Calculated properties

Task: estimate the DFT-r2SCAN result for Ba4NiO5 in P4/nmm.
Answer: lowest zone-centre optical mode frequency 30 1/cm